Calculated properties

## (0001)-cut slab of B4 (wurtzite, P63mc) AlN with 5 cationic layers and vacuum on both sides, bare, faces named by its polarization as cut
r2SCAN+rVV10 results
remark: not checked against measurements; the film left that phase as it relaxed, and what it became depends on the search
avg. N bond length (N CN = 3, positive polar face): 1.79 angstrom
mean Bader charge of 3-coordinate nitrogen at the positively polarised face: -2.40 e

## (0001)-cut slab of B4 (wurtzite, P63mc) GaN with 6 cationic layers and vacuum on both sides, 2×2 supercell, 3 Cl⁻ adsorbed on the positive surface and as many H⁺ on the negative surface per 35 Å² cell
r2SCAN+rVV10 results
remark: not checked against measurements
mean cation–N bond length for 3-coordinate N on the negatively polarized surface: 1.88 angstrom
avg. N Bader charge (bound to 3 cations, negative polar face): -1.60 e
mean bond length ⟨d⟩ between NH and its 3 cation neighbours on the face with negative bound charge: 1.96 angstrom
mean q_Bader of NH bound to 3 cations (P− surface): -1.10 e